| compound | space group | functional | result |
|---|---|---|---|
| rhombohedral GeMg3Rh3 | R-3m, rhombohedral | r²SCAN | Rh 4d PDOS at EF (states/eV/Rh atom) 0.16; Ge 4s PDOS at EF (states/eV/Ge atom) 0.009; Ge 4p PDOS at EF (states/eV/Ge atom) 0.29 |
| Ba2Pt4Sb3As | P-4m2 | r²SCAN | Ba 5d PDOS at EF (states/eV/Ba atom) 0.48; Pt 5d PDOS at EF (states/eV/Pt atom) 0.43; Sb 5s PDOS at EF (states/eV/Sb atom) 0.056; Sb 5p PDOS at EF (states/eV/Sb atom) 0.56; As 4s PDOS at EF (states/eV/As atom) 0.093; As 4p PDOS at EF (states/eV/As atom) 0.45 |
| orthorhombic Ni3PtY4 | Pmm2, orthorhombic | r²SCAN | Y 4d PDOS at EF (states/eV/Y atom) 0.83; Ni 3d PDOS at EF (states/eV/Ni atom) 0.36; Pt 5d PDOS at EF (states/eV/Pt atom) 0.14 |
| hexagonal Al3LaSi2 | P6/mmm, hexagonal | r²SCAN | La 5d PDOS at EF (states/eV/La atom) 0.57; La 4f PDOS at EF (states/eV/La atom) 0.18; Al 3p PDOS at EF (states/eV/Al atom) 0.17; Si 3p PDOS at EF (states/eV/Si atom) 0.51 |
| tetragonal GaLaSc | P4/nmm, tetragonal | r²SCAN | La 5d PDOS at EF (states/eV/La atom) 0.41; La 4f PDOS at EF (states/eV/La atom) 0.045; Sc 3d PDOS at EF (states/eV/Sc atom) 0.33; Ga 4s PDOS at EF (states/eV/Ga atom) 0.009; Ga 4p PDOS at EF (states/eV/Ga atom) 0.21 |
| HfZnGaAl | Pmmm | r²SCAN | Hf 5d PDOS at EF (states/eV/Hf atom) 0.48; Zn 3d PDOS at EF (states/eV/Zn atom) 0.011; Ga 4s PDOS at EF (states/eV/Ga atom) 0.015; Ga 4p PDOS at EF (states/eV/Ga atom) 0.14; Al 3p PDOS at EF (states/eV/Al atom) 0.13 |
| orthorhombic AgSe3Te2 | Immm, orthorhombic | r²SCAN+rVV10 | Ag 4d PDOS at EF (states/eV/Ag atom) 0.21; Te 5s PDOS at EF (states/eV/Te atom) 0.020; Te 5p PDOS at EF (states/eV/Te atom) 0.40; Se 4p PDOS at EF (states/eV/Se atom) 0.43 |
| VW3Cr2B4 | Amm2 | r²SCAN | V 3d PDOS at EF (states/eV/V atom) 0.77; W 5d PDOS at EF (states/eV/W atom) 0.45; Cr 3d PDOS at EF (states/eV/Cr atom) 0.95; B 2p PDOS at EF (states/eV/B atom) 0.067 |
| tetragonal GaSc2Si2 | P4/mbm, tetragonal | r²SCAN | Sc 3d PDOS at EF (states/eV/Sc atom) 0.42; Ga 4s PDOS at EF (states/eV/Ga atom) 0.10; Ga 4p PDOS at EF (states/eV/Ga atom) 0.097; Si 3p PDOS at EF (states/eV/Si atom) 0.13 |
| YNi9Cu2 | P4/mbm | r²SCAN | Y 4d PDOS at EF (states/eV/Y atom) 0.30; Ni 3d PDOS at EF (states/eV/Ni atom) 0.59; Cu 3d PDOS at EF (states/eV/Cu atom) 0.095 |
| orthorhombic AuMg2Sc | Cmcm, orthorhombic | r²SCAN | Sc 3d PDOS at EF (states/eV/Sc atom) 1.41; Au 5d PDOS at EF (states/eV/Au atom) 0.049 |
| CsHgCl2 | I4/mmm | r²SCAN+rVV10 | Hg 5d PDOS at EF (states/eV/Hg atom) 0.001; Cl 3p PDOS at EF (states/eV/Cl atom) 0.005 |
| hexagonal CdGdPd2 | P6_3/mmc, hexagonal | r²SCAN | Gd 5d PDOS at EF (states/eV/Gd atom) 0.73; Gd 4f PDOS at EF (states/eV/Gd atom) 0.027; Pd 4d PDOS at EF (states/eV/Pd atom) 0.12; Cd 4d PDOS at EF (states/eV/Cd atom) 0.010 |
| tetragonal Al2Ga9Zn | P4/mmm, tetragonal | r²SCAN | Zn 3d PDOS at EF (states/eV/Zn atom) 0.013; Ga 4s PDOS at EF (states/eV/Ga atom) 0.11; Ga 4p PDOS at EF (states/eV/Ga atom) 0.29; Al 3p PDOS at EF (states/eV/Al atom) 0.28 |
| tetragonal AlCu3Pt4 | I4/mmm, tetragonal | r²SCAN | Pt 5d PDOS at EF (states/eV/Pt atom) 0.33; Cu 3d PDOS at EF (states/eV/Cu atom) 0.23; Al 3p PDOS at EF (states/eV/Al atom) 0.25 |
| monoclinic SbSe3Te | P2_1/m, monoclinic | r²SCAN+rVV10 | Sb 5s PDOS at EF (states/eV/Sb atom) 0.14; Sb 5p PDOS at EF (states/eV/Sb atom) 0.11; Te 5s PDOS at EF (states/eV/Te atom) 0.008; Te 5p PDOS at EF (states/eV/Te atom) 0.66; Se 4p PDOS at EF (states/eV/Se atom) 0.32 |
| orthorhombic MnN3Th2 | Immm, orthorhombic | r²SCAN | Mn 3d PDOS at EF (states/eV/Mn atom) 0.60; Th 6d PDOS at EF (states/eV/Th atom) 0.21; Th 5f PDOS at EF (states/eV/Th atom) 0.15; N 2p PDOS at EF (states/eV/N atom) 0.037 |
| tetragonal Hg2I4Rb2Sn | I4/mmm, tetragonal | r²SCAN+rVV10 | Hg 5d PDOS at EF (states/eV/Hg atom) 0.002; Sn 5s PDOS at EF (states/eV/Sn atom) 0.038; Sn 5p PDOS at EF (states/eV/Sn atom) 0.18; I 5p PDOS at EF (states/eV/I atom) 0.024 |
| cubic Cd3In | Pm-3m, cubic | r²SCAN | Cd 4d PDOS at EF (states/eV/Cd atom) 0.007; In 5s PDOS at EF (states/eV/In atom) 0.066; In 5p PDOS at EF (states/eV/In atom) 0.44 |
| monoclinic Pd2Sb4Sr3 | C2/m, monoclinic | r²SCAN+rVV10 | Sr 4d PDOS at EF (states/eV/Sr atom) 0.31; Pd 4d PDOS at EF (states/eV/Pd atom) 0.35; Sb 5s PDOS at EF (states/eV/Sb atom) 0.036; Sb 5p PDOS at EF (states/eV/Sb atom) 0.50 |
| Sc12Ni6Si | Im-3 | r²SCAN | Sc 3d PDOS at EF (states/eV/Sc atom) 1.29; Ni 3d PDOS at EF (states/eV/Ni atom) 0.45; Si 3p PDOS at EF (states/eV/Si atom) 0.25 |
| hexagonal LuRhSn | P-62m, hexagonal | r²SCAN | Lu 5d PDOS at EF (states/eV/Lu atom) 0.48; Lu 4f PDOS at EF (states/eV/Lu atom) 0.004; Rh 4d PDOS at EF (states/eV/Rh atom) 0.48; Sn 5s PDOS at EF (states/eV/Sn atom) 0.015; Sn 5p PDOS at EF (states/eV/Sn atom) 0.51 |
| tetragonal Pd2ScZn | I4/mmm, tetragonal | r²SCAN | Sc 3d PDOS at EF (states/eV/Sc atom) 0.71; Pd 4d PDOS at EF (states/eV/Pd atom) 0.095; Zn 3d PDOS at EF (states/eV/Zn atom) 0.007 |
| Ir2O2F3 | C2/c | r²SCAN | Ir 5d PDOS at EF (states/eV/Ir atom) 0.73; O 2p PDOS at EF (states/eV/O atom) 0.35; F 2p PDOS at EF (states/eV/F atom) 0.056 |
| LaCu2Ga2 | P4/nmm | r²SCAN | La 5d PDOS at EF (states/eV/La atom) 1.02; La 4f PDOS at EF (states/eV/La atom) 0.087; Cu 3d PDOS at EF (states/eV/Cu atom) 0.15; Ga 4s PDOS at EF (states/eV/Ga atom) 0.042; Ga 4p PDOS at EF (states/eV/Ga atom) 0.59 |
| monoclinic In3Rh2Zr2 | C2/m, monoclinic | r²SCAN | Zr 4d PDOS at EF (states/eV/Zr atom) 0.87; Rh 4d PDOS at EF (states/eV/Rh atom) 0.36; In 5s PDOS at EF (states/eV/In atom) 0.024; In 5p PDOS at EF (states/eV/In atom) 0.32 |
| monoclinic CaO6Sr2Ta | C2/m, monoclinic | r²SCAN | Sr 4d PDOS at EF (states/eV/Sr atom) 0.068; Ca 3d PDOS at EF (states/eV/Ca atom) 0.048; Ta 5d PDOS at EF (states/eV/Ta atom) 0.010; O 2p PDOS at EF (states/eV/O atom) 0.97 |
| rhombohedral C2TaV | R-3m, rhombohedral | r²SCAN | Ta 5d PDOS at EF (states/eV/Ta atom) 0.23; V 3d PDOS at EF (states/eV/V atom) 0.91; C 2p PDOS at EF (states/eV/C atom) 0.12 |
| tetragonal CuMoTi4 | P4/mmm, tetragonal | r²SCAN | Ti 3d PDOS at EF (states/eV/Ti atom) 1.30; Mo 4d PDOS at EF (states/eV/Mo atom) 1.28; Cu 3d PDOS at EF (states/eV/Cu atom) 0.15 |
| orthorhombic AgAl5La2 | Cmcm, orthorhombic | r²SCAN | La 5d PDOS at EF (states/eV/La atom) 1.03; La 4f PDOS at EF (states/eV/La atom) 0.092; Ag 4d PDOS at EF (states/eV/Ag atom) 0.074; Al 3p PDOS at EF (states/eV/Al atom) 0.28 |
| cubic InZn | Pm-3m, cubic | r²SCAN | Zn 3d PDOS at EF (states/eV/Zn atom) 0.008; In 5s PDOS at EF (states/eV/In atom) 0.13; In 5p PDOS at EF (states/eV/In atom) 0.38 |
| orthorhombic Rh2Sn7Y3 | Cmmm, orthorhombic | r²SCAN | Y 4d PDOS at EF (states/eV/Y atom) 0.65; Rh 4d PDOS at EF (states/eV/Rh atom) 0.47; Sn 5s PDOS at EF (states/eV/Sn atom) 0.062; Sn 5p PDOS at EF (states/eV/Sn atom) 0.30 |